anatase TiO₂ (101) (bulk I41/amd, free-standing slab, 4 cation layers), double-sided adsorption, 2 H₂O per side per (2×1) cell of 39 Å² by one-shot HSE06 on r2SCAN+rVV10 orbitals and geometries (remark: not checked against measurements; sensitive to the arrangement of H; one-shot gaps come out too wide in this compound; the k-mesh can miss a band edge) → E_vac − E_CBM(bulk) averaged over both faces 3.29 eV
a free-standing (001) film of 4 cation layers cut from monoclinic (P21/c) HfO2, bare by r2SCAN+rVV10 (remark: not checked against measurements; the k-mesh can miss a band edge) → E_vac − E_CBM(bulk) averaged over both faces 3.25 eV
a free-standing (101) film of 6 cation layers cut from rutile (P42/mnm) SnO2, with 1 × (O replaced by 2 F) on each face per 27 Å² cell by r2SCAN+rVV10 (remark: not checked against measurements; the k-mesh can miss a band edge) → E_vac − E_CBM(bulk) averaged over both faces 7.33 eV
vacuum-separated ZrO₂ (001) slab containing 6 cation planes and constructed from the non-centrosymmetric orthorhombic structure (space group Pca2_1), polar c axis, -3% in-plane biaxial strain, 1 OH⁻ on the P+ face and 1 H⁺ on the P− face per 25 Å² by HSE06 on r2SCAN+rVV10 geometries (remark: not checked against measurements; sensitive to the arrangement of H; the k-mesh can miss a band edge) → electron affinity (EA) based on the bulk conduction band edge, on the face with positive polarisation charge 1.94 eV, χ (bulk CBM, P⁻ surface) 2.64 eV
free-standing (001) slab of monoclinic (P21/c) Hf₀.₅Zr₀.₅O₂ with 8 cation layers, alternating Hf/Zr layers, coverage of 2 H₂O per 27 Å² surface cell on each side by HSE06 on r2SCAN+rVV10 geometries (remark: not checked against measurements; sensitive to the arrangement of H; the k-mesh can miss a band edge) → electron affinity (E_vac − bulk EC), higher-E_vac face 1.77 eV, electron affinity from the bulk CBM at the surface with the lower vacuum level 1.46 eV
unsupported w-ZnO(101̄0) film (P6_3mc, 6 cation layers), double-sided adsorption, 3 H₂O per side per (2×1) cell of 34 Å² by r2SCAN+rVV10 (remark: not checked against measurements; some molecules are loosely bound and turn easily; sensitive to the arrangement of H; the k-mesh can miss a band edge) → E_vac − E_CBM(bulk) averaged over both faces 4.95 eV
a free-standing (0001) film of 8 cation layers cut from α (corundum, R-3c) Al2O3, indexed on a 4.8 × 4.8 × 13.0 Å cell, at -2% biaxial strain, bare by one-shot HSE06 on r2SCAN+rVV10 orbitals and geometries (remark: not checked against measurements; the k-mesh can miss a band edge) → E_vac − E_CBM(bulk) averaged over both faces -1.44 eV
freestanding GeO₂ thin film with (001) surfaces and 6 cation layers derived from the orthorhombic α-PbO₂-type structure (Pbcn), indices in the a, b, c = 4.3, 5.3, 4.8 Å setting, adsorbate-free by one-shot HSE06 on r2SCAN+rVV10 orbitals and geometries (remark: not checked against measurements; the k-mesh can miss a band edge) → E_vac − E_CBM(bulk) averaged over both faces 5.01 eV
freestanding (111)-oriented cubic fluorite CeO₂ (Fm-3m) film 8 cation layers thick, clean surface by r2SCAN+rVV10 (remark: not checked against measurements; the k-mesh can miss a band edge) → E_vac − E_CBM(bulk) averaged over both faces 4.51 eV
a free-standing (100) film of 5 cation layers cut from rock salt (Fm-3m) GaN, bare by one-shot HSE06 on r2SCAN+rVV10 orbitals and geometries (remark: not checked against measurements; the k-mesh can miss a band edge) → E_vac − E_CBM(bulk) averaged over both faces 3.55 eV